Calculated properties

DFT-PBEsol gives Cu as a dilute alloying solute in Re3B4 in P63/mmc, no. 194 a solution energy of Cu relative to its pure element of 2.39 eV, a dissolution energy of copper at saturation of 2.39 eV, a ΔV_rel(Cu) of -1.7 Å^3 and an excess of the dissolution enthalpy at saturation over its element-referenced value of 0.00 eV.

DFT-r2SCAN gives the (110) zinc tantalate surface in P42/mnm, no. 136 a specific surface energy of 0.94 J m⁻².

DFT-r2SCAN predicts that HfHg in P4/nmm, no. 129 has an incompressibility of 101 GPa.

r²SCAN+rVV10 predicts that GdIn6GaSe20 in P1, no. 1 has a D_calc of 5.24 g/cm3, a formation energy ΔEcp relative to the most competing phases of 76 meV atom⁻¹ and a cohesive energy of the solid of 3.31 eV atom⁻¹.